First-principles data

formula; space group; system; theory; remark; result
TiTaVC2; C2; -; vdW-DF-cx; -; mean atomic volume 12 Å3/atom
TlSbF4; C2; biaxially strained by +1% in the (001) plane; DFT (r2SCAN); -; softest optical mode frequency at q = 0 (negative if unstable) 42.90 cm-1
NaMgBN2; I-4m2; -; DFT-PBEsol; -; "c13 54.29 GPa; c33 110.7 GPa; c44 6.98 GPa; isotropic Poisson ratio (VRH) 0.407"
Co2Fe3; C2/m; biaxially strained by +2.4% in the (001) plane, cell otherwise fixed; N12; -; total magnetic moment per atom 2.2 μ_B/atom
rock-salt HfC; Fm-3m; +1.5% uniaxial strain along [110]; PET-OMat-S (machine-learned potential); without LO-TO splitting; ω_max(Γ) 378 cm-1
AuAlS2; P3m1; -; hybrid DFT (HSE06); -; "mass per unit volume 6.592 g/cc; avg. NN distance rNN 2.370 Å; unit-cell edge length a 3.502 Å; lattice parameter c 6.833 Å; mean bond length between the Au site and its 4 nearest neighbours 2.653 Å"
NaH2N; Pmmn; -; DFT-PBEsol; -; total (electronic + ionic) dielectric constant 23
BaMg3La2; P4/mmm; -; DFT (r2SCAN); -; "near-Fermi-level density of states (DOS, window half-width ≈ 0.2 eV) 0.921 states/eV per atom; Drude ħω_p (rms average over x, y and z) 2.834 eV; intraband plasma energy for polarisation parallel to the basal plane 2.921 eV; intraband plasma energy for polarisation parallel to the c axis 2.650 eV; direction-averaged ρλ 22.27 10⁻¹⁶ Ω m²; basal-plane ρλ 20.65 10⁻¹⁶ Ω m²"
hexagonal Mg3BN3; -; biaxially strained by +0.75% in the (0001) plane; rVV10; -; "elastic strain energy 0.917 meV atom⁻¹; mean in-plane stress (negative in compression) 1.523 GPa"
RbNa2CuO2; I4/mmm; -; DFT-PBEsol; doubtful; harmonic mean of the directional hole effective masses 2.590 m_0
MgBe2N2; P-3m1; -; hybrid DFT (HSE06); -; calculated Eg 5.4 eV
Cs2KOBr; P4/mmm; in the Cs2KOI lattice; hybrid DFT (HSE06); -; calculated Eg 1.5 eV